Calculated properties

| crystal | space group | method | energy of formation [eV/atom] |
|---|---|---|---|
| SrPdZn | P-6m2 | r2SCAN | -0.6 |